Calculated properties

Formula & Space group & Functional & Result & experiment \\
\hline
Ag1 Ga1 S1 Se1 & Cc, monoclinic & r2SCAN & refractive index for light polarized at θ = 27° from z and φ = 180° from x 2.586; index of refraction for b-polarized light 2.648; refractive index for light polarized at θ = 63° from z and φ = 0° from x 2.667 & - \\
Ba8Bi4O17 & Cm & r2SCAN & refractive index for light polarized at θ = 87° from z and φ = 180° from x 2.195; index of refraction for b-polarized light 2.209; refractive index for light polarized at θ = 3° from z and φ = 0° from x 2.298 & - \\
Ba3 Mg2 O14 Si4 Sr1 & Cm, monoclinic & r2SCAN & refractive index for light polarized at θ = 88° from z and φ = 0° from x 1.662; index of refraction for b-polarized light 1.667; refractive index for light polarized at θ = 2° from z and φ = 180° from x 1.689 & - \\
Ag1 Ga1 P2 S6 & C2, monoclinic & r2SCAN and r2SCAN+rVV10 & refractive index for light polarized at θ = 1° from z and φ = 0° from x 2.126; refractive index n$_a$ (E ∥ a) 2.755; index of refraction for b-polarized light 2.756 & - \\
Fe2 S1 Se3 & Pm, monoclinic & r2SCAN & index of refraction for b-polarized light 3.930; refractive index for light polarized at θ = 14° from z and φ = 0° from x 4.225; refractive index for light polarized at θ = 76° from z and φ = 180° from x 4.481 & - \\
strontium oxide chloride & P6$_3$mc, hexagonal & r2SCAN and r2SCAN+rVV10 & ordinary index of refraction n$_o$ (E ⊥ c) 1.716; refractive index for light polarized along the c axis 1.725 & - \\
Ba3 Ca2 O12 Sr1 W2 & P1, triclinic & r2SCAN & refractive index for light polarized at θ = 50° from z and φ = 33° from x 2.030; refractive index for light polarized at θ = 42° from z and φ = −171° from x 2.031; refractive index for light polarized at θ = 78° from z and φ = −67° from x 2.038 & - \\
magnesium sulphide & R3m, rhombohedral & r2SCAN & ordinary index of refraction n$_o$ (E ⊥ c) 1.933; refractive index for light polarized along the c axis 1.950 & MgS (Fm-3m): refractive index = 2.271 (at 589 nm, 298 K) \\